crystal, space group, functional, result
Pd3Bi2S2, "I2_13, No. 199", DFT (r2SCAN), electric field gradient Vzz at Bi 35.0 ×10²¹ V/m²; η of the EFG at Bi 0.00; Bi quadrupolar coupling constant CQ (absolute value) 357 MHz; max. NQR freq. (Bi) 59.5 MHz; electric field gradient Vzz at S -0.55 ×10²¹ V/m²; η of the EFG at S 0.00
BeSn2F6, "C2/c, No. 15", r2SCAN+rVV10, electric field gradient Vzz at Be 0.08 ×10²¹ V/m²; η of the EFG at Be 0.20; Be quadrupolar coupling constant CQ (absolute value) 0.102 MHz; max. NQR freq. (Be) 0.052 MHz; electric field gradient Vzz at Sn -22.9 ×10²¹ V/m²; η of the EFG at Sn 0.08